Simulation summary

compound, space group, system, functional, remark, result
alpha-quartz SiO2, "P3_221, trigonal", "Mg_Si–Li_i center, q = +1, S = 1, approximate C2 symmetry", DFT-HSE06, the ground state is unsure, net spin on all the Li atoms 0.00 electrons; net spin on all the Mg atoms 0.00 electrons; net spin on all the O atoms 2.03 electrons; net spin on all the Si atoms -0.03 electrons
Zn4 cluster adsorbed on monolayer MoTe2, -, no reaction with the surface, HSE06+D3(BJ)//r²SCAN+rVV10, the same calculation in r2SCAN+rVV10 missed its lab check, energy of the heaped or upright form less the flat-lying form 0.24 eV
a free-standing (101) film of 6 cation layers cut from tetragonal (P42/nmc) HfO2, -, "indexed on a 3.6 × 3.6 × 5.2 Å cell, with 2 H2O taken up on each face, doped with 2 Gd for Hf and 1 O vacancy per 45 Å² cell, dopants in the second cation layer at the face with the lower vacuum level before doping", r²SCAN on r²SCAN+rVV10 geometries, not checked against measurements, solution energy (taking up bixbyite Gd2O3 and giving off monoclinic HfO2) -0.413 eV per Gd
"hydroxylated monoclinic ZrO2(001), with 7.5 bridging OH per nm²", -, "Al atom (in AlCl2; bonded to 2 Cl, and to 3 O of the surface) of the adsorbed product of the step O-H* + AlCl3 → O-AlCl2* + HCl, coverage 0.93 per nm²", HSE06 ΔSCF on r²SCAN+rVV10 geometries, not checked against measurements; the product may have lower forms, core-level Al 2p3/2 binding-energy shift (relative to Al bonded to 3 Cl in gaseous AlCl3) -3.48 eV
reaction Ru(CH2CHCHCH2)(PhEt)* → Ru(CH2CHCCH2)(PhEt)* + H* on Ru(10-15) precovered with 11.8 H per nm², -, "1.69 nm² cell, PhEt: ethylbenzene", harmonic transition-state theory on rev-vdW-DF2, "this method missed its lab check on clean surfaces' barriers; may be too fast, as any rise to the separated fragments isn't counted", "log10 of the reaction probability per collision from the gas (300 °C, if the layer doesn't block it) 0.0"
reaction Al(CH3)3* → Al(CH3)2* + CH3* on Al-terminated γ-TiAl(110) precovered with 4.4 N(CH3)2 per nm², -, lateral cell area: 1.37 nm², harmonic transition-state theory on r²SCAN+rVV10//rev-vdW-DF2, "the same calculation in rev-vdW-DF2 missed its lab check on clean surfaces' barriers; the saddle has no imaginary mode on a rigid slab; the layer rearranges into a higher form than its reference, and a lower one may exist; the slab's lower magnetic state isn't used", "log10 of the reaction probability per collision from the gas (300 °C, if the layer doesn't block it) -14.8"
rhombohedral LaAlO3, "R-3c, rhombohedral", "point defect Ni_Al, lowest formation energy configuration for each q", DD-r²SCAN, "rough, as the host's stress is far from linear; the supercell may bias an open shell's anisotropy; not checked against measurements", "lowest principal value of the elastic dipole (positive if it expands the crystal) (charge -1, Fermi level at the valence band top) 8.8 eV; middle principal value of the elastic dipole (positive if it expands the crystal) (charge -1, Fermi level at the valence band top) 10.2 eV; highest principal value of the elastic dipole (positive if it expands the crystal) (charge -1, Fermi level at the valence band top) 10.2 eV"
transition state for Cl diffusion into Ti(0001), -, "1.9 Cl atoms per nm², between the lowest-energy site up to 2.15 Å below the surface and the lowest-energy site 2.15–4.3 Å below it", rev-vdW-DF2, "magnetic, but relaxed without spin; a whole plane shifted sideways, so it may depend on the slab's size", height of Cl above the clean surface's top atoms -2.15 Å; distance from Cl to the nearest Ti 2.23 Å; Bader charge of Cl -1.24 e